Computed values

monoclinic Bi3 La6 Sb1 Te2 (space group No. 12), neutral vacancy on the bismuth sublattice (site 2 of 2), 36-atom cell, from the pure elements; PET-OMAD-S (machine-learned potential); formation enthalpy: 2.09 eV
La12Y3Sc (space group P4/mmm), neutral La vacancy (site 3 of 5), 32-atom cell, from the pure elements; r2SCAN+SOC (remark: doubtful: it includes the strain energy of another functional's geometry); formation enthalpy: 1.76 eV
tetragonal Co2 Fe1 (space group No. 123), neutral vacancy on the cobalt sublattice (next to 4 Co and 4 Fe), 24-atom cell, Co-rich; GGA-PBEsol; formation enthalpy: 1.32 eV
trigonal Pt1 Y3 Zn2 (space group No. 164), neutral vacancy on the yttrium sublattice (8-fold site), 36-atom cell, from the pure elements; WC (remark: doubtful: it includes the strain energy of another functional's geometry); formation enthalpy: 2.63 eV
orthorhombic Al3 Ga1 La2 Pd4 (space group No. 21), neutral interstitial hydrogen atom, 30-atom cell, from the pure elements; GGA-PBEsol; formation enthalpy: -0.24 eV
cubic Bi1 In1 Mg1 (space group No. 216), neutral vacancy on the indium sublattice, 24-atom cell, from the pure elements; r2SCAN meta-GGA (remark: doubtful); formation enthalpy: 0.24 eV
Nb2PtGa3 (space group P63/mmc), neutral Pt vacancy, 36-atom cell, from the pure elements; r2SCAN+rVV10; formation enthalpy: 2.29 eV
BeCd4SSe4 (space group R3m), neutral H interstitial, 40-atom cell, from the pure elements; GGA-PBEsol; formation enthalpy: 1.79 eV
cubic Li2 Na1 Sb1 (space group No. 225), neutral vacancy on the antimony sublattice, 32-atom cell, from the pure elements; GGA-PBEsol; formation enthalpy: 3.70 eV
orthorhombic Au2 Nb2 Rh1 (space group No. 71), neutral niobium antisite on the gold site, 35-atom cell, from the pure elements; HSE06 hybrid DFT (remark: doubtful: it includes the strain energy of another functional's geometry); formation enthalpy: 0.45 eV
tetragonal Cd1 Hg3 Te4 (space group No. 121), neutral vacancy on the cadmium sublattice, 32-atom cell, from the pure elements; BLYP (remark: doubtful: it includes the strain energy of another functional's geometry); formation enthalpy: 1.30 eV
orthorhombic P1 Pd1 Sc1 (space group No. 62), neutral palladium antisite on the scandium site, 24-atom cell, from the pure elements; PET-MAD-S 1.6+D3(BJ) (machine-learned potential); formation enthalpy: 3.21 eV
rhombohedral Al1 La2 Rh3 (space group No. 166), neutral aluminum antisite on the rhodium site, 24-atom cell, from the pure elements; MS-B86bl (remark: doubtful: it includes the strain energy of another functional's geometry); formation enthalpy: 1.21 eV
Fe11Co5 (space group P4/mmm), neutral Fe vacancy (site 1 of 4), 32-atom cell, Fe-rich; r2SCAN meta-GGA; formation enthalpy: 1.98 eV
NbRu3Al2 (space group P4/mmm), neutral Nb vacancy, 24-atom cell, from the pure elements; HSE06 hybrid DFT (remark: doubtful: it includes the strain energy of another functional's geometry); formation enthalpy: 5.46 eV
SrCu7O12 (space group Im-3), neutral O vacancy, 40-atom cell, from the pure elements; MACE-MPA-0 (machine-learned potential); formation enthalpy: 0.68 eV
tetragonal Ag1 Al2 V1 (space group No. 123), neutral aluminum antisite on the silver site, 32-atom cell, from the pure elements; SevenNet-0 (machine-learned potential); formation enthalpy: 0.21 eV
NbMoCoAl9 (space group P312), neutral Nb-on-Al antisite (site 1 of 4), 36-atom cell, from the pure elements; HSE06 hybrid DFT (remark: doubtful: it includes the strain energy of another functional's geometry); formation enthalpy: -2.26 eV
rhombohedral Cd5 S1 Se7 Zn3 (space group No. 160), neutral vacancy on the zinc sublattice (site 3 of 3), 48-atom cell, from the pure elements; HSE06 hybrid DFT (remark: doubtful: it includes the strain energy of another functional's geometry); formation enthalpy: 4.64 eV
tetragonal Sr4 Zn1 (space group No. 139), neutral interstitial oxygen atom, 25-atom cell, Zn-rich; r2SCAN+rVV10; formation enthalpy: -5.51 eV
trigonal Ca2 La1 Se3 (space group No. 164), neutral interstitial boron atom, 24-atom cell, from the pure elements; PET-OMat-S (machine-learned potential); formation enthalpy: 2.91 eV
tetragonal Mg2 Rh2 Si1 (space group No. 127), neutral interstitial carbon atom, 40-atom cell, from the pure elements; PET-OMat-S (machine-learned potential); formation enthalpy: 1.99 eV
V2Ir9Cu (space group P4/mmm), neutral Ir vacancy (site 4 of 4), 48-atom cell, from the pure elements; r2SCAN-L (remark: doubtful: it includes the strain energy of another functional's geometry); formation enthalpy: 1.86 eV
tetragonal Ag3 Ba1 In4 (space group No. 123), neutral vacancy on the indium sublattice, 32-atom cell, from the pure elements; r2SCAN meta-GGA; formation enthalpy: 1.13 eV